Simulation summary

Formula & Symmetry & System & Functional & Remark & Result \\
\hline
ordered TaMo0.5W0.5N & P4mm, #99 & - & PBEsol+DMFT & - & highest long-lived on-site d-electron moment in the paramagnetic (PM) phase 0.060 Bohr magnetons; largest instantaneous d-shell moment m_inst 1.687 Bohr magnetons; mass enhancement m*/m 1.022 \\
CoCN2 & P63/mmc & neutral Co vacancy, 32-atom cell & PBEsol+DMFT & - & highest long-lived on-site d-electron moment in the paramagnetic (PM) phase 0.377 Bohr magnetons; largest instantaneous d-shell moment m_inst 1.355 Bohr magnetons \\
Sc2TiB6 & P6/mmm, #191 & (10-10) slab, 4.6 Å slab & PBEsol+DMFT & - & highest long-lived on-site d-electron moment in the paramagnetic (PM) phase 0.096 Bohr magnetons; largest instantaneous d-shell moment m_inst 1.506 Bohr magnetons; mass enhancement m*/m 1.038 \\
Cr6AlP & Pm-3, #200 & chlorine dopant on a phosphorus site, 1/4 substitution & PBEsol+DMFT & - & highest long-lived on-site d-electron moment in the paramagnetic (PM) phase 0.218 Bohr magnetons; largest instantaneous d-shell moment m_inst 2.007 Bohr magnetons \\
VIrGa & P-62m, #189 & - & PBEsol+DMFT & - & highest long-lived on-site d-electron moment in the paramagnetic (PM) phase 0.325 Bohr magnetons; largest instantaneous d-shell moment m_inst 1.904 Bohr magnetons; mass enhancement m*/m 1.292 \\
MnAu2Al & P4/mmm, #123 & neutral vacancy on the manganese sublattice, calculated in a cell of 32 atoms & PBEsol+DMFT & not the ground state & highest long-lived on-site d-electron moment in the paramagnetic (PM) phase 3.792 Bohr magnetons; largest instantaneous d-shell moment m_inst 3.881 Bohr magnetons \\
Co2FeAl & Fm-3m & Li substituting for Co, 12.5% Li & PBEsol+DMFT & - & highest long-lived on-site d-electron moment in the paramagnetic (PM) phase 2.496 Bohr magnetons; largest instantaneous d-shell moment m_inst 2.721 Bohr magnetons \\
Rh7Co & Fm-3m, #225 & neutral vacancy on the cobalt sublattice, calculated in a cell of 32 atoms & PBEsol+DMFT & not the ground state & highest long-lived on-site d-electron moment in the paramagnetic (PM) phase 1.392 Bohr magnetons; largest instantaneous d-shell moment m_inst 1.890 Bohr magnetons \\
VZrCN & R-3m, #166 & - & PBEsol+DMFT & - & highest long-lived on-site d-electron moment in the paramagnetic (PM) phase 0.256 Bohr magnetons; largest instantaneous d-shell moment m_inst 1.774 Bohr magnetons \\
GdFeO3-type LaTiO3 & - & - & PBEsol+DMFT & - & highest long-lived on-site d-electron moment in the paramagnetic (PM) phase 0.430 Bohr magnetons; largest instantaneous d-shell moment m_inst 1.350 Bohr magnetons \\
Mn3SnGe2 & P6/mmm, #191 & lead dopant on a tin site, 1/6 substitution & PBEsol+DMFT & - & highest long-lived on-site d-electron moment in the paramagnetic (PM) phase 2.102 Bohr magnetons; largest instantaneous d-shell moment m_inst 2.707 Bohr magnetons \\
Mg2InCr3S8 & R-3m, #166 & - & PBEsol+DMFT & not the ground state & highest long-lived on-site d-electron moment in the paramagnetic (PM) phase 3.143 Bohr magnetons; largest instantaneous d-shell moment m_inst 3.343 Bohr magnetons \\
CrP2 & - & (100) thin film, approx. thickness 7 Å, Mo instead of the outermost Cr & PBEsol+DMFT & - & highest long-lived on-site d-electron moment in the paramagnetic (PM) phase 0.217 Bohr magnetons; largest instantaneous d-shell moment m_inst 1.839 Bohr magnetons; mass enhancement m*/m 1.155 \\
MoVS2Se2 & Pm, #6 & - & PBEsol+DMFT & - & highest long-lived on-site d-electron moment in the paramagnetic (PM) phase 0.514 Bohr magnetons; largest instantaneous d-shell moment m_inst 1.847 Bohr magnetons \\
V5Se2S2 & C2/m, #12 & - & PBEsol+DMFT & - & highest long-lived on-site d-electron moment in the paramagnetic (PM) phase 0.313 Bohr magnetons; largest instantaneous d-shell moment m_inst 1.901 Bohr magnetons; mass enhancement m*/m 1.359 \\
Ni2InTaO6 & R3, #146 & nitrogen dopant on an oxygen site (site 1 of 2), 1/24 substitution & PBEsol+DMFT & - & highest long-lived on-site d-electron moment in the paramagnetic (PM) phase 1.873 Bohr magnetons; largest instantaneous d-shell moment m_inst 1.911 Bohr magnetons \\
MoPt3 & P6_3/mmc, #194 & - & PBEsol+DMFT & - & highest long-lived on-site d-electron moment in the paramagnetic (PM) phase 0.225 Bohr magnetons; largest instantaneous d-shell moment m_inst 1.803 Bohr magnetons; mass enhancement m*/m 1.122 \\
Mn2MoWPt2Ni2 & Fmmm & - & PBEsol+DMFT & - & highest long-lived on-site d-electron moment in the paramagnetic (PM) phase 1.250 Bohr magnetons; largest instantaneous d-shell moment m_inst 2.346 Bohr magnetons; mass enhancement m*/m 2.109 \\
LiPtPd2 & Cmmm, #65 & - & PBEsol+DMFT & - & highest long-lived on-site d-electron moment in the paramagnetic (PM) phase 0.058 Bohr magnetons; largest instantaneous d-shell moment m_inst 0.714 Bohr magnetons; mass enhancement m*/m 1.071 \\
Sc2Co3Pt & P6_3/mmc, #194 & - & PBEsol+DMFT & - & highest long-lived on-site d-electron moment in the paramagnetic (PM) phase 0.354 Bohr magnetons; largest instantaneous d-shell moment m_inst 1.489 Bohr magnetons \\
Rh3Co & P6_3/mmc, #194 & platinum dopant on a rhodium site, 1/18 substitution & PBEsol+DMFT & - & highest long-lived on-site d-electron moment in the paramagnetic (PM) phase 1.160 Bohr magnetons; largest instantaneous d-shell moment m_inst 1.799 Bohr magnetons \\
Co17NiP9 & Cm, #8 & - & PBEsol+DMFT & - & highest long-lived on-site d-electron moment in the paramagnetic (PM) phase 0.484 Bohr magnetons; largest instantaneous d-shell moment m_inst 1.464 Bohr magnetons \\
Ti3RuCu2 & P4/mmm & neutral Ru vacancy, 24-atom cell & PBEsol+DMFT & - & highest long-lived on-site d-electron moment in the paramagnetic (PM) phase 0.598 Bohr magnetons; largest instantaneous d-shell moment m_inst 1.747 Bohr magnetons \\
MgCu6O8 & Fm-3m & neutral O interstitial, 30-atom cell & PBEsol+DMFT & - & highest long-lived on-site d-electron moment in the paramagnetic (PM) phase 0.396 Bohr magnetons; largest instantaneous d-shell moment m_inst 0.962 Bohr magnetons \\
MnFeAu4Pd3 & Cm, #8 & - & PBEsol+DMFT & - & highest long-lived on-site d-electron moment in the paramagnetic (PM) phase 4.091 Bohr magnetons; largest instantaneous d-shell moment m_inst 4.165 Bohr magnetons \\
Fe5B2Si & I4/mcm & - & PBEsol+DMFT & - & highest long-lived on-site d-electron moment in the paramagnetic (PM) phase 1.149 Bohr magnetons; largest instantaneous d-shell moment m_inst 2.031 Bohr magnetons \\
Ta3Mo2Fe & P4/mmm, #123 & (110) slab, 4.5 Å slab & PBEsol+DMFT & - & highest long-lived on-site d-electron moment in the paramagnetic (PM) phase 0.423 Bohr magnetons; largest instantaneous d-shell moment m_inst 1.823 Bohr magnetons; mass enhancement m*/m 1.173 \\
PdPtBi2 & P-3m1, #164 & - & PBEsol+DMFT & - & highest long-lived on-site d-electron moment in the paramagnetic (PM) phase 0.017 Bohr magnetons; largest instantaneous d-shell moment m_inst 0.687 Bohr magnetons; mass enhancement m*/m 1.009 \\
Ti4Fe2As3 & Amm2 & - & PBEsol+DMFT & - & highest long-lived on-site d-electron moment in the paramagnetic (PM) phase 1.154 Bohr magnetons; largest instantaneous d-shell moment m_inst 1.998 Bohr magnetons; mass enhancement m*/m 2.506 \\
Ti4CrCN4 & R3m, #160 & - & PBEsol+DMFT & - & highest long-lived on-site d-electron moment in the paramagnetic (PM) phase 2.450 Bohr magnetons; largest instantaneous d-shell moment m_inst 2.782 Bohr magnetons \\
B1 CrN & - & magnesium dopant on a chromium site, 1/16 substitution & PBEsol+DMFT & not the ground state & highest long-lived on-site d-electron moment in the paramagnetic (PM) phase 2.591 Bohr magnetons; largest instantaneous d-shell moment m_inst 2.866 Bohr magnetons \\
Co4NiIn5 & P4/mmm, #123 & (110) slab, 4.4 Å slab & PBEsol+DMFT & - & highest long-lived on-site d-electron moment in the paramagnetic (PM) phase 1.272 Bohr magnetons; largest instantaneous d-shell moment m_inst 1.716 Bohr magnetons; mass enhancement m*/m 3.634 \\